First-principles data

optPBE-vdW gives CrNbB3 (C2/m) (m/n superlattice, m = 2, n = 2) a total magnetic moment per atom of 0.08 μB/atom.